DFT results

crystal; space group; method; static permittivity
Sr4Al6O12S; I-43m; DFT-r2SCAN; 9.3
SrLaPSe; R3m; r²SCAN and r²SCAN+rVV10; 17.6